Computed values

TaMoFe4 [No. 216], neutral Vac_Mo defect, vs. pure elements, 24 atoms/cell | r²SCAN (remark: doubtful) | E_form: 3.0 eV
CrIr [P-6m2], (11-20) surface, 9.3 Å film | DFT-LDA | average DOS within approximately ±0.2 eV of the Fermi level: 0.976 states/eV per atom